crystal  space group  functional  result
SrIr2Si2  P4/nmm, no. 129  r2SCAN  D_calc 9.96 g/cm³; atomisation energy per atom 5.96 eV atom⁻¹; density of states at the Fermi level 0.403 per eV per atom
Ta17SbN30  Amm2, no. 38  r2SCAN  computed band gap 1.7 eV
GaC2H6TeBr  P1  r²SCAN+rVV10  cell volume per atom 15 A^3/atom
Mn8VSi15O40  P-1, no. 2  r²SCAN+U  D_calc 4.09 g/cm³; energy relative to competing phases 69 meV atom⁻¹